{"formula": "Hf2ZrTiNb2N6", "sg": "C2, No. 5", "xc": "PET-OMAD-S (machine-learned potential)", "enthalpy of formation [eV per atom]": -1.70}
{"formula": "TaW2", "sg": "Fmmm", "case": "(001) surface, 13.5 Å film", "xc": "DFT-PBE", "specific surface energy [J/m²]": 3.24}